| Crystal | Symmetry | Case | Functional | Remark | Calculated minimum direct band gap [eV] |
|---|---|---|---|---|---|
| Al<sub>2</sub>Ga<sub>2</sub>BAs<sub>5</sub> | #160 | - | SCAN | - | 0.378 |
| PdNiTl<sub>2</sub>Cs<sub>2</sub>Se<sub>4</sub> | #25 | - | BLYP | - | 0.201 |
| ordered Ba<sub>2</sub>AuSb<sub>0.5</sub>P<sub>0.5</sub> | #10 | - | PBE0-1/3 | - | 1.642 |
| C<sub>14</sub>H<sub>14</sub>N<sub>4</sub>O<sub>4</sub> | #2 | (001) plane strained biaxially by +3% | DD-r2SCANH | - | 4.899 |
| BiBaPO<sub>6</sub> | #149 | - | DFT (LDA) | - | 1.292 |
| InAgMgTe<sub>3</sub> | #8 | - | M05-2X | - | 3.672 |
| SnPb<sub>5</sub>S<sub>5</sub>Te | #156 | - | DFT (LDA) | doubtful: the gap is so narrow that the bands may be crossed or inverted | 0.672 |
| TiSSe | #24 | - | optB88-vdW | - | 1.398 |
| Cu2HgSnTe4 | I-42m | -2.4% uniaxial strain along [001] | DFT-HSE06 | - | 0.390 |
| C<sub>10</sub>H<sub>6</sub>Tl<sub>2</sub>F<sub>4</sub>N<sub>4</sub> | #12 | - | DD-r2SCANH | - | 4.124 |
| Al7PSb6 | I-4m2 | - | DFT-PBEsol | - | 0.792 |
| Zn<sub>3</sub>Cd<sub>3</sub>SSe<sub>5</sub> | #156 | - | GW (G₀W₀@PBE) | - | 1.577 |
| ZrSb2O6F2 | P-3m1 | - | r2SCAN+D3(BJ) | doubtful | 2.817 |
| Mg<sub>2</sub>PdK<sub>2</sub>Cl<sub>8</sub> | #12 | - | r2SCANh | - | 3.108 |
| Sn<sub>2</sub>Si<sub>4</sub>C<sub>3</sub>Ge<sub>3</sub> | #25 | (010)-plane biaxial strain: +2%, cell clamped out of plane | DFT-HSE06 | - | 0.557 |
| PbCaBa | #62 | at 4 GPa | PBEsol+D3 | - | 0.203 |